| Crystal | Space group | Method | Result |
|---|---|---|---|
| K2Sr(O2)2 | P63/mmc | r2SCAN | ΔHf -1.41 eV atom⁻¹ |
| Mn2UO6 | P312 | r2SCAN+U | volume per atom 12.0 Å3/atom |
| Fe3CoPt2 | P4/mmm | PBE | maximum atomic magnetic moment μ_max 3.02 μB; saturation magnetisation μ_0M_s 0.63 T; magnitude of the spin polarization at the Fermi level 13 %; E(lowest non-FM order) − E(FM) -1 meV per magnetic atom |
| LuAc2ScO6 | P2_1/m | HSE06 | ΔHf -3.60 eV atom⁻¹ |
| Y2ScH3Te3 | P-62m | an optimally tuned hybrid (PBE-based, with a spin-orbit correction) | calculated energy difference ΔEg between the smallest direct and fundamental band gaps using the optimally tuned (OT) hybrid 0.01 eV |
| MnCm2O4 | I4/mmm | r2SCAN+U | calculated minimum direct band gap 1.35 eV |
| Ac2HfSe4S | Pbam | r2SCAN+rVV10 | ΔHf -2.13 eV atom⁻¹ |
| TiPtAl | P6_3/mmc | r2SCAN | theoretical density 9.75 g/cc; E_hull (compound itself excluded from the hull) 9 meV/atom; cohesive energy 5.64 eV atom⁻¹; D(EF) 0.48 per eV per atom |
| LaPd5 | P6/mmm | PBE | magnetization M 0.00 μ_B/atom |
| KCaCl3 | R-3 | DD-r2SCANH | bandgap difference (lowest direct − fundamental, DD-r2SCANH) 0.00 eV |
| Lu2CdSnO6 | Pm | r2SCANh | calculated VBM–CBM gap 2.98 eV |
| Cs2Fe2TiO5 | P-42_1m | r2SCAN+U | calculated minimum direct band gap 2.97 eV |